First-principles data

We ran r²SCAN+rVV10 on W<sub>2</sub>TeSe<sub>3</sub> (No. 187) and found that its bulk modulus is 49 GPa.

We ran r²SCAN+U on CuCdCr<sub>4</sub>O<sub>8</sub> (copper cadmium chromium oxide) (No. 119) and found that its formation energy is -2.01 eV/atom.

When C10H10Cl4N6Zn (Cmc21) is calculated with HSE06, the calculated band gap is 4.29 eV.

We ran r²SCAN on Zr5Si3N (P63/mcm) (remark: metallic, and in good metals electrons carry most of the heat) and found that its electronic thermal conductivity by Wiedemann Franz at 300 K is 10 W/(m K), its bulk over shear modulus is 1.45, its longitudinal sound speed is 7.08 km/s, its transverse sound speed is 4.24 km/s, its mean sound speed is 4.70 km/s, its Debye temperature is 544 K and its minimum lattice thermal conductivity is 1.3 W/(m K).

When C<sub>13</sub>H<sub>8</sub>Cl<sub>2</sub>N<sub>6</sub>O<sub>2</sub> (No. 2) is calculated with r²SCAN+rVV10, the mean Bader charge (C) is 0.23 e, the mean Bader charge (H) is 0.16 e, the mean Bader charge (O) is -0.51 e, the mean Bader charge (N) is -0.47 e and the mean Bader charge (Cl) is -0.22 e.

We ran r²SCAN on ZnTiSb2O6 (P1) and found that its bulk modulus is 60 GPa.

We ran r²SCAN on Sc<sub>2</sub>ZrRh<sub>4</sub>Zn intermetallic (No. 166) and found that its states at the Fermi level is 0.26 per eV per atom.

When SrPaUS<sub>6</sub> (strontium protactinium uranium sulfide) (No. 163) is calculated with r²SCAN+rVV10, the electron density of states mass is 11 m_e, the effective density of conduction states at 300 K is 8.9e+20 per cm³, the distance to the next conduction band of its spin is 0.00 eV, the distance to the conduction bottom of the other spin is 0.45 eV, the hole density of states mass is 19 m_e and the effective density of valence states at 300 K is 2e+21 per cm³.

We ran r²SCAN on MgRhIn intermetallic (No. 131) and found that its plasma frequency is 5.95 eV, its rms Fermi velocity is 9.45 ×10⁵ m/s, its resistivity times mean free path is 13.4 ×10⁻¹⁶ Ω m², its lowest plasma frequency is 4.35 eV, its highest plasma frequency is 6.61 eV and its resistivity times mean free path along best axis is 10.9 ×10⁻¹⁶ Ω m².

We ran r²SCAN on TaRhPt<sub>4</sub> intermetallic (No. 12) and found that its absorption of a small sphere in water (400 to 700 nm) is 11 μm²/μm³ and its absorption of a small sphere in water (700 to 1350 nm) is 3.7 μm²/μm³.

We ran r²SCAN on ScAlCO (P63mc) and found that its electron density of states mass is 2.0 m_e, its effective density of conduction states at 300 K is 7e+19 per cm³, its distance to the next conduction band is 0.07 eV, its hole mass is 0.91 m_e, its hole density of states mass is 1.8 m_e and its effective density of valence states at 300 K is 6.3e+19 per cm³.

We ran r²SCAN+U on Sr<sub>3</sub>NiIr<sub>2</sub>O<sub>9</sub> (strontium nickel iridium oxide) (No. 164) and found that its electrons per atom (filled shells, Ni 3d) is 8.1, its band centre from the Fermi level (filled shells, Ni 3d) is -4.03 eV, its electrons per atom (filled shells, Ir 5d) is 6.3, its band centre from the Fermi level (filled shells, Ir 5d) is -4.94 eV, its electrons per atom (filled shells, O 2p) is 5.1 and its band centre from the Fermi level (filled shells, O 2p) is -3.90 eV.